First-principles data

BeSb₂ (C2/c, monoclinic)
functional: r2SCAN+rVV10
first-order pressure coefficient of the electronic gap: -21.4 meV/GPa
computed band gap volume deformation potential: 1.23 eV
computed logarithmic volume derivative of the minimum direct bandgap: 0.53 eV
incompressibility K: 57.3 GPa

Ba₃Fe₂ZrO₈ (P-3m1, trigonal)
functional: r2SCAN+U
first-order pressure coefficient of the electronic gap: -10.3 meV/GPa
computed band gap volume deformation potential: 1.03 eV
computed logarithmic volume derivative of the minimum direct bandgap: 0.57 eV
slope of ln(magnetic moment) vs. ln(volume): 0.06
incompressibility K: 99.9 GPa

anti-Ruddlesden-Popper Ba4Sb2O (I4/mmm)
functional: r2SCAN+rVV10
first-order pressure coefficient of the electronic gap: -43.9 meV/GPa
computed band gap volume deformation potential: 1.74 eV
computed logarithmic volume derivative of the minimum direct bandgap: 1.74 eV
incompressibility K: 39.6 GPa

Te₂SO₄F₆ (P2₁2₁2₁, orthorhombic)
functional: r2SCAN
first-order pressure coefficient of the electronic gap: -42.9 meV/GPa
computed band gap volume deformation potential: 0.57 eV
computed logarithmic volume derivative of the minimum direct bandgap: -0.15 eV
incompressibility K: 13.3 GPa

Cs₂CoO₃ (Cmce, orthorhombic)
functional: r2SCAN+U
first-order pressure coefficient of the electronic gap: -11.1 meV/GPa
computed band gap volume deformation potential: 0.34 eV
computed logarithmic volume derivative of the minimum direct bandgap: 0.27 eV
slope of ln(magnetic moment) vs. ln(volume): 0.04
incompressibility K: 30.2 GPa

Ca₂TeF₂ (I4/mmm, tetragonal)
functional: r2SCAN
first-order pressure coefficient of the electronic gap: 14.5 meV/GPa
computed band gap volume deformation potential: -0.86 eV
computed logarithmic volume derivative of the minimum direct bandgap: -0.86 eV
incompressibility K: 59.2 GPa

PZT 60/40 (R3m, rhombohedral)
functional: r2SCAN
first-order pressure coefficient of the electronic gap: -7.4 meV/GPa
computed band gap volume deformation potential: 0.93 eV
computed logarithmic volume derivative of the minimum direct bandgap: 0.80 eV
incompressibility K: 125 GPa

aluminum monoselenide (P6₃/mmc, hexagonal)
functional: r2SCAN+rVV10
first-order pressure coefficient of the electronic gap: -176 meV/GPa
computed band gap volume deformation potential: 4.63 eV
incompressibility K: 26.2 GPa

Sr₅V₂N₆ (C2/c, monoclinic)
functional: r2SCAN
first-order pressure coefficient of the electronic gap: 27.1 meV/GPa
computed band gap volume deformation potential: -2.28 eV
computed logarithmic volume derivative of the minimum direct bandgap: -2.49 eV
incompressibility K: 84.2 GPa

Cs₂Na₂B₁₀O₁₇ (C2/c, monoclinic)
functional: r2SCAN
first-order pressure coefficient of the electronic gap: 159 meV/GPa
computed band gap volume deformation potential: -4.88 eV
computed logarithmic volume derivative of the minimum direct bandgap: -4.95 eV
incompressibility K: 30.6 GPa

copper selenate (P2₁/m, monoclinic)
functional: r2SCAN
first-order pressure coefficient of the electronic gap: -56.4 meV/GPa
computed band gap volume deformation potential: 3.06 eV
computed logarithmic volume derivative of the minimum direct bandgap: 3.41 eV
slope of ln(magnetic moment) vs. ln(volume): -0.03
incompressibility K: 54.3 GPa

CsNdO₂ (P6₃/mmc, hexagonal)
functional: r2SCAN
remark: 4f levels left out
first-order pressure coefficient of the electronic gap: 10.5 meV/GPa
computed band gap volume deformation potential: -0.79 eV
computed logarithmic volume derivative of the minimum direct bandgap: -0.65 eV
incompressibility K: 75.2 GPa